Simulation summary

Q: What does r²SCAN give for orthorhombic MgCd2Se3 [Cmc21, no. 36]?
A: The calculated lowest direct bandgap is 1.83 eV.